Simulation summary

Task: estimate the DFT (r2SCAN) result for Sc₂HfZr₄ in No. 160.
Answer: electronic DOS at the Fermi energy 0.97 per eV per atom

Task: estimate the r²SCAN+rVV10 result for Fr2AgGaCl6 in Fm-3m.
Answer: electron density-of-states effective mass 0.29 m_e, NC (300 K) 4e+18 per cm³, E_CB2 − E_CB1 4.32 eV, hole effective mass mh* 0.93 m_e, DOS effective mass m*_DOS (holes) 5.6 m_e and effective density of states in the valence band at room temperature 3.3e+20 per cm³

Q: What does r²SCAN+U shifted to the HSE06 gap give for Fe2InO4 in Cm?
A: The theoretical absorption edge offset above Eg is 0.33 eV, the direct absorption edge (α = 10 μm⁻¹) is 0.99 eV, the direct optical absorption coefficient α at λ = 589 nm is 2.2 per μm and the ideal solar conversion efficiency of a 0.5 micron thick PV cell without phonon-assisted absorption is 16.4 %.

Task: estimate the DFT (r2SCAN) result for NbNi₂Rh in No. 59.
Answer: interband contribution to ε2 at 0.5 eV 60, interband contribution to ε2 at 0.75 eV 54, interband contribution to ε2 at 1 eV 44, interband contribution to ε2 at 1.25 eV 42, interband contribution to ε2 at 1.5 eV 45 and interband contribution to ε2 at 2 eV 36